Calculated properties

| Formula | Case | Functional | Remark | Result |
|---|---|---|---|---|
| (0001) face of beta-Si3N4 carrying 6.0 NH2 and 6.0 NH groups per square nanometer | etch step (*N)2(*NH)SiBr + HF(g) + H2O(g) → (*N)2(*NH)SiF + HBr(g) + H2O(g) (HF replacing Br, with H2O as the proton's relay), simulation cell of 1.50 nm² | r²SCAN+rVV10 | the saddle covers only part of the step; charges from the smooth valence density | Bader charge of the reacting Si atom at the transition state 2.96 e; Bader charge of the reacting Br atom at the transition state -0.74 e; Bader charge of the reacting F atom at the transition state -0.82 e; Bader charge of the reacting O atom at the transition state -1.31 e |
| bare Ir(111) facet | reaction SiH2Cl* → SiH2* + Cl* (further dissociation; following SiH2Cl2 → SiH2Cl* + Cl*; the grafted Si is bonded to two Ir of the surface), A = 1.02 nm² per surface cell | r²SCAN+rVV10 | a ligand had already left the adsorbed group, unlike in the equation; the starting fragment isn't quite the equation's | Bader charge of the reacting Si atom at the transition state 2.11 e; Bader charge of the reacting Cl atom at the transition state -0.51 e |
| a-InGaZnO4 surface, OH coverage 6.9 nm⁻² | reaction O-SiHCl2* + H2O → O-SiHCl(OH)* + HCl (co-reactant's ligand exchange; following O-H* + SiHCl3 → O-SiHCl2* + HCl; the grafted Si is bonded to one O of the surface), A = 1.16 nm² per surface cell | r²SCAN+rVV10 | one patch of a glass that a learned potential made; the saddle covers only part of the step | Bader charge of the reacting Si atom at the transition state 3.09 e; Bader charge of the reacting Cl atom at the transition state -0.73 e; Bader charge of the reacting O atom at the transition state -1.29 e; Bader charge of the reacting H atom at the transition state 0.62 e |
| amorphous SiO2 with 4.1×10¹⁴ OH/cm² | reaction O-H* + Si(NCO)4 → O-Si(NCO)3* + HNCO, A = 1.45 nm² per cell | r²SCAN+rVV10 | one patch of a glass that a learned potential made; the slab has a lower form | Bader charge of the reacting Si atom at the transition state 3.31 e; Bader charge of the reacting N atom at the transition state -1.65 e |
| bare Mo(110) | reaction F* + SiF3* → SiF4 (ligand's removal by a reducing agent's fragment; following SiF4 → SiF3* + F*; the grafted Si is bonded to three Mo of the surface), 1.12 nm² cell | r²SCAN+rVV10 | - | Bader charge of the reacting Si atom at the transition state 2.27 e |
| amorphous TiO2 with 4.1×10¹⁴ OH/cm² | reaction O-[C4H12NSi]* + MoO2Cl2 → O-MoOCl2(O[C4H12NSi])* at a full inhibitor layer of bis(dimethylamino)dimethylsilane (bound by SiMe2(NMe2)2 + H* → SiC4H12N* + C2H7N; 2.0 per nm²), A = 1.46 nm² per cell | r²SCAN+rVV10 | one patch of a glass that a learned potential made | Bader charge of the reacting Si atom at the transition state 3.08 e; Bader charge of the reacting Mo atom at the transition state 2.58 e |
| hydroxylated α-Al2O3(0001) with 15.3 bridging OH/nm² | reaction O-H* + SiH2(NHtBu)2 → O-SiH2(NHtBu)* + tBuNH2 (first ligand exchange), A = 1.37 nm² per surface cell | r²SCAN+rVV10 | - | Bader charge of the reacting Si atom at the transition state 3.11 e; Bader charge of the reacting N atom at the transition state -1.46 e |
| 4H-SiC(0001) surface with each outermost Si atom capped by a single H | reaction Si-H* + aniline → Si-NHPh* + H2, A = 0.98 nm² per cell | r²SCAN+rVV10 | on the hexagonally stacked one of this polytype's two terraces | Bader charge of the reacting Si atom at the transition state 2.94 e; Bader charge of the reacting N atom at the transition state -1.42 e |
| clean (111) facet of Cu | reaction SiMe2(nOct)(NMe2) → SiMe2(nOct)* + NMe2* (SiMe2(nOct)(NMe2) = (dimethylamino)dimethyl(octyl)silane), A = 1.48 nm² per cell | r²SCAN+rVV10 | crowded by its periodic images | Bader charge of the reacting Si atom at the transition state 2.33 e; Bader charge of the reacting N atom at the transition state -1.08 e |